When tin on the indium site in brownmillerite In2O5Sr2 (4a site at (0, 0, 0.49)) is calculated with DD-RSH-CAM, the donor level (+/0) above Ev is 3.53 eV and the donor ionization energy (+/0) is 0.03 eV.